Simulation summary

With PET-OMAD-S (machine-learned potential), we obtain for ordered Hf0.75Ti0.25O2 (space group I-42m) (remark: without LO-TO splitting) a maximum zone-center phonon frequency (no LO-TO splitting) of 733 cm-1.
With DFT-r2SCAN, we obtain for O2 Pb1 V1 (space group R-3m) (+3% uniaxial deformation along [1-100], cell otherwise fixed) a lowest Γ-point phonon frequency excluding acoustic modes (imaginary reported as negative) of 35.56 cm-1.
With PBEsol on HSE06 bands + SOC, we obtain for ZrGeO4 (space group Cmmm) (-1.5% uniaxial strain along [100]) an electron mobility (directional average, 300 K) of 185.2 cm²/Vs, a μ_n (∥ stress, 300 K) of 185.0 cm²/Vs and a mean transverse electron mobility (⊥ to the loading axis, 300 K) of 185.3 cm²/Vs.
Calculations on ordered Mg0.5Cd0.5Se (space group R3m) (ε_[0001] = -1.2%, uniaxial) with SevenNet-0 (machine-learned potential) yield a strain energy per atom of 0.711 meV/atom and a uniaxial normal stress (compression negative) of -0.648 GPa.
Calculations on Hf3 In1 Ti1 (space group Imm2) (ε_[100] = +1%, uniaxial) with DFT-r2SCAN yield an average DOS within approximately ±0.2 eV of the Fermi level of 0.937 states/eV per atom, a strain energy per atom of 0.400 meV/atom and a uniaxial normal stress (compression negative) of 0.630 GPa.
Calculations on Cu4 Ru1 (space group I4/mmm) with PET-MAD-S 1.6 (machine-learned potential) yield a single-crystal elastic constant C44 of 101.1 GPa, a Poisson's ratio (Voigt–Reuss–Hill average) of 0.337, a longitudinal sound speed in the polycrystalline material of 4.949 km s⁻¹, an aggregate shear-wave velocity V_S of 2.454 km s⁻¹ and a Debye temperature from elastic constants of 358.0 K.
With DFT-HSE06, we obtain for Fe2RuCd3 (space group P4/mmm) a cell volume per atom of 17 Å3/atom.
With PBEsol on HSE06 bands + SOC, we obtain for zinc-blende CdSe (space group F-43m) (-1% uniaxial strain along [110]) an electron mobility (directional average, 300 K) of 773.3 cm²/Vs, a μ_n (∥ stress, 300 K) of 771.1 cm²/Vs, a mean transverse electron mobility (⊥ to the loading axis, 300 K) of 774.4 cm²/Vs, a directionally averaged hole mobility at room temperature of 50.95 cm²/Vs, a longitudinal hole mobility μ_h (along the stress, T = 300 K) of 69.50 cm²/Vs and a 300 K mobility of holes averaged over directions perpendicular to the stress of 41.68 cm²/Vs. In the lab, unstrained CdSe (zincblende, F-43m) shows a hole mobility of 10 cm²/(V s) (intrinsic). In the lab, unstrained CdSe (β, F-43m) shows an electron mobility of 500 cm²/(V s) (single crystal, 300 K, largest measured, nearly pure).
With r²SCAN+SOC, we obtain for Cu1 Pd1 Sr2 (space group R3m) (-2% equibiaxial strain in (11-20)) a cell volume per atom of 31 Å3/atom.
With DFT-HSE06, we obtain for Al1 C2 Li1 O6 (space group R-3) a computed lowest direct bandgap of 7.306 eV.
With MS-B86bl, we obtain for Pd1 Ta1 (space group P4/nmm) (ε_[100] = +1.6%, uniaxial) an average DOS within approximately ±0.2 eV of the Fermi level of 0.523 states/eV per atom, an average band velocity magnitude at E_F of 4.636 10⁵ m/s, a strain energy per atom of 1.487 meV/atom and a uniaxial normal stress (compression negative) of 1.734 GPa.
With SevenNet-l3i5 (machine-learned potential), we obtain for ordered LaTe0.5S0.5 (space group R-3m) a formation energy per atom of -1.9 eV/atom.